Calculated properties

Compound	Symmetry	System	Method	Remark	Substitution energy E_sub [eV]
Pd8Au3	C2/m, monoclinic	point defect Li_Au (next to 12 Pd), 1 of 9 replaced	DFT-HSE06	doubtful: the cells may differ in a second way, such as a distortion that only some of them made, so their differences needn't come from the stated change	-1.10